15R-ZnS in R3m, rhombohedral | r²SCAN | electron mass (in the ab plane): 0.21 m_e | electron mass (along c): 0.20 m_e; vs experiment: ZnS (wurtzite, P63mc): electron mass 0.28 m_e (in the basal plane), electron mass 0.28 m_e (along c)
Tm5Ir2 in C2/c | r²SCAN | states at the Fermi level: 0.79 per eV per atom
Ca2Au3Ge in Pmm2, orthorhombic | r²SCAN | reflectance (450 nm): 51 % | reflectance (550 nm): 47 % | reflectance (633 nm): 50 % | reflectance (650 nm): 52 %
Cs3Ac3PuS8 in R-3m, rhombohedral | r2SCAN+rVV10 | site moments (Pu): 4.03 μB